DFT results

* orthorhombic tin aluminum oxide SnAl$_2$O$_4$ (Ama2): GGA-PBEsol direction-averaged hole mass m$_h$ (harmonic mean) 1.656 m_0
* monoclinic AlGa$_3$N$_2$P$_2$ (Cm), C$_{N}$ (next to 4 Ga), substituted fraction x = 1/8: r2SCAN meta-GGA a-axis length 11.63 angstrom, b 3.452 angstrom, lattice parameter c 6.194 angstrom, mean dopant–neighbour distance over the 4 closest atoms 1.989 angstrom, lattice volume change on a per-atom basis 0.171 %
* tetragonal Ti$_2$CTe$_2$ (I4/mmm), sheet, number of layers: 3: r2SCAN+rVV10 DOS within ~0.2 eV of E$_F$ 0.660 states/eV per atom
* trigonal indium gallium aluminum arsenide In$_3$Ga$_2$AlAs$_6$ (P3m1), Ge$_{As}$ (site 6 of 6), substituted fraction x = 1/18: DFT-LDA (remark: doubtful: it includes the strain energy of another functional's geometry) substitution energy 1.37 eV
* ferroelectric NbLiO$_3$(11$\bar{2}$0) surface (R3c), 7.8 Å thin film: GGA-PBE E$_{vac}$ − E$_{VBM}$ 7.20 eV
* tetragonal BiCaS$_2$F (P4/nmm), sheet, 1L: PBE+D3 theoretical E$_g$ (direct) 0.722 eV
* hexagonal Na$_2$NBr (P$\bar{6}$m2): r2SCAN meta-GGA DOS within ~0.4 eV of E$_F$ 0.326 states/eV per atom
* monoclinic hafnium zirconium titanium oxide HfZr$_2$TiO$_8$ (Pm), neutral V$_{O}$ (site 5 of 8), supercell of 24 atoms: HSE06 hybrid DFT theoretical largest energy gap near the Fermi level 2.621 eV, theoretical HOMO-LUMO energy gap ΔE$_{HL}$ 1.464 eV